Compound	Space group	Theory	Result
Fe2Y2B2C	C2/m	r²SCAN+SOC	magnetic anisotropy constant 0.082 MJ/m³; magnetic anisotropy energy 0.024 meV per magnetic atom
Fe2Mn	Cmcm	r²SCAN+SOC	magnetic anisotropy constant 0.024 MJ/m³; magnetic anisotropy energy 0.0020 meV per magnetic atom
Fe4YP2	P4_2/mnm	r²SCAN+SOC	magnetic anisotropy constant -0.066 MJ/m³; magnetic anisotropy energy -0.010 meV per magnetic atom
Pt6PdIr	P4/mmm	r²SCAN+SOC	magnetic anisotropy constant 0.058 MJ/m³; magnetic anisotropy energy 0.022 meV per magnetic atom
Nb2Fe3Rh	P63/mmc	r²SCAN+SOC	magnetic anisotropy constant -0.92 MJ/m³; magnetic anisotropy energy -0.16 meV per magnetic atom
RuCoCr2	Pmmm	r²SCAN+SOC	magnetic anisotropy constant 1.45 MJ/m³; magnetic anisotropy energy 0.15 meV per magnetic atom; magnetic anisotropy field 5.5 T; magnetic hardness parameter 2.02; bound on the energy product 89 kJ/m³
AlWFe2	P4/mmm	r²SCAN+SOC	magnetic anisotropy constant -3.88 MJ/m³; magnetic anisotropy energy -0.64 meV per magnetic atom
Co2YGeP	I4mm	r²SCAN+SOC	magnetic anisotropy constant -0.48 MJ/m³; magnetic anisotropy energy -0.11 meV per magnetic atom
RhFe5	P4/mmm	r²SCAN+SOC	magnetic anisotropy constant 0.036 MJ/m³; magnetic anisotropy energy 0.0033 meV per magnetic atom
FeNbB2	Pnma	r²SCAN+SOC	magnetic anisotropy constant 0.68 MJ/m³; magnetic anisotropy energy 0.17 meV per magnetic atom
MoZrO4	I4_1/amd	r²SCAN+SOC	magnetic anisotropy constant 0.43 MJ/m³; magnetic anisotropy energy 0.17 meV per magnetic atom; magnetic anisotropy field 2.9 T; magnetic hardness parameter 1.99; bound on the energy product 27 kJ/m³
NiCoSrSi2	I-4m2	r²SCAN+SOC	magnetic anisotropy constant -0.12 MJ/m³; magnetic anisotropy energy -0.065 meV per magnetic atom
SnMn2CdO6	R3	r²SCAN+SOC	magnetic anisotropy constant 0.052 MJ/m³; magnetic anisotropy energy 0.019 meV per magnetic atom
Ni7V6	R-3m	r²SCAN+SOC	magnetic anisotropy constant 0.19 MJ/m³; magnetic anisotropy energy 0.089 meV per magnetic atom; magnetic anisotropy field 1.6 T; magnetic hardness parameter 1.69; bound on the energy product 16 kJ/m³
Ga5Co4V	P4/mmm	r²SCAN+SOC	magnetic anisotropy constant 0.24 MJ/m³; magnetic anisotropy energy 0.037 meV per magnetic atom
C6H6MnN4S2	P21/c	r²SCAN+SOC	magnetic anisotropy constant 0.0018 MJ/m³; magnetic anisotropy energy 0.0028 meV per magnetic atom
ZnRuCr	I4mm	r²SCAN+SOC	magnetic anisotropy constant 0.54 MJ/m³
CuNiFeGe2	Pmma	r²SCAN+SOC	magnetic anisotropy constant 0.18 MJ/m³; magnetic anisotropy energy 0.073 meV per magnetic atom
CoNb	Pnma	r²SCAN+SOC	magnetic anisotropy constant 0.62 MJ/m³; magnetic anisotropy energy 0.11 meV per magnetic atom
Pt3Pd2Ni4	C2/m	r²SCAN+SOC	magnetic anisotropy constant 3.15 MJ/m³; magnetic anisotropy energy 0.59 meV per magnetic atom; magnetic anisotropy field 16 T; magnetic hardness parameter 3.91; bound on the energy product 52 kJ/m³
Al2CoFe	P4/mmm	r²SCAN+SOC	magnetic anisotropy constant -0.066 MJ/m³; magnetic anisotropy energy -0.0098 meV per magnetic atom
MnInCl2F	P4/mmm	r²SCAN+SOC	magnetic anisotropy constant 0.039 MJ/m³; magnetic anisotropy energy 0.027 meV per magnetic atom
Ir2Co	Immm	r²SCAN+SOC	magnetic anisotropy constant 0.79 MJ/m³; magnetic anisotropy energy 0.20 meV per magnetic atom; magnetic anisotropy field 4.2 T
Pd15NiFe4	P4/mmm	r²SCAN+SOC	magnetic anisotropy constant -0.38 MJ/m³; magnetic anisotropy energy -0.13 meV per magnetic atom
MoNaRb2Cl6	Fm-3m	r²SCAN+SOC	magnetic anisotropy constant 0.0024 MJ/m³; magnetic anisotropy energy 0.0040 meV per magnetic atom
Al4Ni15Mn	P4/mmm	r²SCAN+SOC	magnetic anisotropy constant -0.12 MJ/m³; magnetic anisotropy energy -0.028 meV per magnetic atom
CoFeHf4	I422	r²SCAN+SOC	magnetic anisotropy constant 0.048 MJ/m³; magnetic anisotropy energy 0.016 meV per magnetic atom
GaCo4Mn3	I4/mmm	r²SCAN+SOC	magnetic anisotropy constant -0.14 MJ/m³; magnetic anisotropy energy -0.011 meV per magnetic atom
AlFeMnMoV	R3m	r²SCAN+SOC	magnetic anisotropy constant -0.46 MJ/m³; magnetic anisotropy energy -0.066 meV per magnetic atom
Zn2RhMn	I4/mmm	r²SCAN+SOC	magnetic anisotropy constant -0.15 MJ/m³; magnetic anisotropy energy -0.051 meV per magnetic atom
Rh5FeSc2B2	P4/mbm	r²SCAN+SOC	magnetic anisotropy constant -0.63 MJ/m³; magnetic anisotropy energy -0.52 meV per magnetic atom
Pt6Ni5Mn	Cmmm	r²SCAN+SOC	magnetic anisotropy constant 1.66 MJ/m³; magnetic anisotropy energy 0.28 meV per magnetic atom; magnetic anisotropy field 5.4 T; magnetic hardness parameter 1.87; bound on the energy product 119 kJ/m³